DFT results

crystal	space group	case	experiment	method	result
magnesium fluoride	Pa-3	at 8 GPa	MgF2 (P42/mnm) at ambient pressure: thermal conductivity = 14.7 W/(m K) (ceramic, 300 K, hot pressed)	DFT (r2SCAN)	lowest Γ-point phonon frequency excluding acoustic modes (imaginary reported as negative) 119.8 1/cm; Tr(κ_L)/3 at 300 K 13.84 W m-1 K-1; mean κ_lat of the monoisotopic crystal at T = 300 K 14.00 W m-1 K-1
InScN2	R3m	-	-	vdW-DF-cx	lowest Γ-point phonon frequency excluding acoustic modes (imaginary reported as negative) 100.6 1/cm
Sc3Cu2Zn	P4/mmm	+1% uniaxial strain along [110]	-	hybrid DFT (HSE06)	lowest Γ-point phonon frequency excluding acoustic modes (imaginary reported as negative) 102.0 1/cm
MgHgS2	I-42d	-	-	DFT (PBEsol)	lowest Γ-point phonon frequency excluding acoustic modes (imaginary reported as negative) 35.12 1/cm
AlKSe2	R-3m	-	-	PET-OMat-S (machine-learned potential)	lowest Γ-point phonon frequency excluding acoustic modes (imaginary reported as negative) 93.82 1/cm; Tr(κ_L)/3 at 300 K 2.559 W m-1 K-1; 300 K lattice thermal conductivity (LTC) transverse to the c axis 2.871 W m-1 K-1; κ_L,c(300 K) 1.935 W m-1 K-1; mean κ_lat of the monoisotopic crystal at T = 300 K 2.590 W m-1 K-1
PdGeTe	F-43m	-	-	SevenNet-l3i5 (machine-learned potential)	lowest Γ-point phonon frequency excluding acoustic modes (imaginary reported as negative) 81.57 1/cm
GeBi2SeTe3	R3m	+1.2% biaxial strain in the (11-20) plane	-	GFN1-xTB (tight binding)	lowest Γ-point phonon frequency excluding acoustic modes (imaginary reported as negative) 31.82 1/cm
NiLaGe	P4/nmm	-	-	DFT (PBEsol)	lowest Γ-point phonon frequency excluding acoustic modes (imaginary reported as negative) 35.16 1/cm
Ni2AlGa	P4/mmm	-	-	DFT (PBEsol)	lowest Γ-point phonon frequency excluding acoustic modes (imaginary reported as negative) 113.1 1/cm
Sn3Co2	P-3m1	-	-	SevenNet-l3i5 (machine-learned potential)	lowest Γ-point phonon frequency excluding acoustic modes (imaginary reported as negative) 54.25 1/cm
Al3Ru2	I4/mmm	+2.25% shear strain between [100] and [001]	-	DFT (r2SCAN)	lowest Γ-point phonon frequency excluding acoustic modes (imaginary reported as negative) 147.5 1/cm
sodium bismuth fluoride	I41/amd	on the lattice of AgBiF4	-	DFT (PBEsol)	lowest Γ-point phonon frequency excluding acoustic modes (imaginary reported as negative) -44.53 1/cm; average ε_∞ 2.803; n_∞ (orientational average) 1.674; refractive index difference n_e − n_o 0.080